Relaxed structures from a DFT study of the gas-phase protolysis VCl4 + CH3OH → V(CH3O)Cl3 + HCl

They can include metastable forms and fragments. Learned potentials proposed many of the starting structures.

The reactants' complex (1 C, 4 Cl, 4 H, 1 O and 1 V atoms, doublet), relaxed in ωB97X-D3(BJ):
11
pbc="F F F"
V -0.089 -0.11 1.501
Cl -0.526 -2.152 0.997
Cl -1.684 1.349 1.746
Cl 0.253 -0.446 3.604
Cl 1.837 0.747 1.07
C 0.27 -0.114 -1.704
H 0.552 -1.163 -1.547
H -0.308 -0.025 -2.635
H 1.175 0.51 -1.745
O -0.554 0.258 -0.59
H -0.926 1.144 -0.696
